First-principles data

crystal  space group  method  result
Rb3ThSbO6  R-3c  HSE06  computed electronic band gap 3.66 eV
WTaGe(11-21) slab  P-62m, no. 189  r²SCAN  r²SCAN adsorption energy E_ads of molecularly adsorbed CH4 -0.35 eV